Within GGA-PBEsol, Sc2V3Fe [P63/mmc] (on the lattice of Sc2Mn3Fe) is found to have a mean nearest-neighbor separation of 2.522 Å and an avg. NN distance at the V site (6 neighbors) of 2.404 Å. Li7NbO6 [R3] (biaxially strained by +2% in the (11-20) plane, cell otherwise fixed) was studied in r²SCAN, where its mean nearest-neighbor separation equals 1.938 Å, its shortest O–neighbor distance in the first coordination shell equals 1.877 Å and its maximum first-shell O–neighbour separation r_max equals 2.104 Å. Ag2ClI [P3m1] (+1.5% strain along the [11-20] axis, no transverse cell relaxation) was studied in GGA-PBEsol, where its mean nearest-neighbor separation equals 2.630 Å, its shortest Ag–neighbor distance in the first coordination shell equals 2.563 Å and its maximum first-shell Ag–neighbour separation r_max equals 2.788 Å. Within HSE, zincblende BeTe (biaxially strained by +1.6% in the (111) plane, cell otherwise fixed) is found to have a mean nearest-neighbor separation of 2.449 Å, a shortest Be–neighbor distance in the first coordination shell of 2.449 Å and a maximum first-shell Be–neighbour separation r_max of 2.469 Å. Within r²SCAN, CuNi5Zn2 [I4/mmm] (at the lattice parameters of CuNi5Al2) is found to have a mean nearest-neighbor separation of 2.487 Å and an avg. NN distance at the Zn site (12 neighbors) of 2.502 Å. Sr9Cd4Bi9 [Pbam] (biaxially strained by +2% in the (010) plane, cell otherwise fixed) was studied in r²SCAN, where its mean nearest-neighbor separation equals 3.191 Å, its shortest Cd–neighbor distance in the first coordination shell equals 2.940 Å and its maximum first-shell Cd–neighbour separation r_max equals 3.867 Å. ZrSnPt3Se10 [P3m1] (biaxially strained by +1.6% in the (0001) plane, cell otherwise fixed) was studied in r2SCAN+D3(BJ), where its mean nearest-neighbor separation equals 2.602 Å, its shortest Zr–neighbor distance in the first coordination shell equals 2.694 Å and its maximum first-shell Zr–neighbour separation r_max equals 2.703 Å. Within r²SCAN, Sr2IrPt3In4 [P-4m2] (on the lattice of Sr2IrPt3Al4) is found to have a mean nearest-neighbor separation of 2.658 Å and an average distance from the In site to the atoms in its nearest-neighbour shell of 2.547 Å. double perovskite LiLa2TaO6 (shear strain of +2.4% between the [100] and [010] directions) was studied in HSE, where its mean nearest-neighbor separation equals 2.081 Å, its shortest Ta–neighbor distance in the first coordination shell equals 1.973 Å and its maximum first-shell Ta–neighbour separation r_max equals 1.994 Å. Within r²SCAN, CuTi2Sb3 [P-4m2] (shear strain of +5.4% between the [100] and [001] directions) is found to have a mean nearest-neighbor separation of 2.768 Å, a shortest Sb–neighbor distance in the first coordination shell of 2.667 Å and a maximum first-shell Sb–neighbour separation r_max of 3.005 Å. Within r²SCAN, Mo3GeSi5 [I4mm] (biaxially strained by +2% in the (110) plane, cell otherwise fixed) is found to have a mean nearest-neighbor separation of 2.616 Å, a shortest Mo–neighbor distance in the first coordination shell of 2.616 Å and a maximum first-shell Mo–neighbour separation r_max of 2.846 Å. Within r²SCAN, CaSiP2O8 [C2/c] (-3.6% strain along the [001] axis, no transverse cell relaxation) is found to have a mean nearest-neighbor separation of 1.607 Å, a shortest P–neighbor distance in the first coordination shell of 1.499 Å and a maximum first-shell P–neighbour separation r_max of 1.548 Å. Within r²SCAN, In3AlNP3 [Amm2] (at the lattice parameters of Ga3AlNP3) is found to have a mean nearest-neighbor separation of 2.195 Å and an avg. NN distance at the In site (4 neighbors) of 2.337 Å. Cu2ZnGeTe4 [Ama2] (+1.5% strain along the [010] axis, no transverse cell relaxation) was studied in r²SCAN, where its mean nearest-neighbor separation equals 2.593 Å, its shortest Zn–neighbor distance in the first coordination shell equals 2.640 Å and its maximum first-shell Zn–neighbour separation r_max equals 2.669 Å. Within HSE, ZnGeO3 ilmenite (shear strain of +3% between the [1-100] and [0001] directions) is found to have a mean nearest-neighbor separation of 1.892 Å, a shortest Zn–neighbor distance in the first coordination shell of 1.992 Å and a maximum first-shell Zn–neighbour separation r_max of 2.015 Å. Pt3Zn2Sn [P-3m1] (at the lattice parameters of Co3Zn2Sn) was studied in GGA-PBEsol, where its mean nearest-neighbor separation equals 2.476 Å and its average distance from the Pt site to the atoms in its nearest-neighbour shell equals 2.668 Å. Within GGA-PBEsol, Sr2NiPtO6 [P-3m1] (on the lattice of Ba2NiPtO6) is found to have a mean nearest-neighbor separation of 2.052 Å and an average distance from the Sr site to the atoms in its nearest-neighbour shell of 3.027 Å. Within r²SCAN, InBi2 [P6/mmm] (+1.6% uniaxial strain along [1-100], other dimensions held) is found to have a mean nearest-neighbor separation of 3.317 Å, a shortest Bi–neighbor distance in the first coordination shell of 3.317 Å and a maximum first-shell Bi–neighbour separation r_max of 3.751 Å. Within GGA-PBEsol, FePtPd3Ir3 [Pmm2] (UUD spin structure) is found to have a mean nearest-neighbor separation of 2.670 Å. NaMg2AlSeS3 [Cm] (biaxially strained by +2% in the (010) plane, cell otherwise fixed) was studied in HSE, where its mean nearest-neighbor separation equals 2.402 Å, its shortest Se–neighbor distance in the first coordination shell equals 2.401 Å and its maximum first-shell Se–neighbour separation r_max equals 2.857 Å. VS3 [P-1] (shear strain of +4.5% between the [100] and [010] directions) was studied in rVV10, where its mean nearest-neighbor separation equals 2.224 Å, its shortest V–neighbor distance in the first coordination shell equals 2.426 Å and its maximum first-shell V–neighbour separation r_max equals 2.630 Å. Ag2AuIn4 [C2/m] (on the lattice of Pd2AuIn4) was studied in GGA-PBEsol, where its mean nearest-neighbor separation equals 2.736 Å and its avg. NN distance at the Ag site (8 neighbors) equals 2.776 Å. NiRu3Co2 [Amm2] (biaxially strained by +4.5% in the (100) plane, cell otherwise fixed) was studied in r²SCAN, where its mean nearest-neighbor separation equals 2.594 Å, its shortest Ru–neighbor distance in the first coordination shell equals 2.593 Å and its maximum first-shell Ru–neighbour separation r_max equals 2.813 Å. K2MnGeF6 [R-3] (UUD spin structure) was studied in GGA-PBEsol, where its mean nearest-neighbor separation equals 2.225 Å.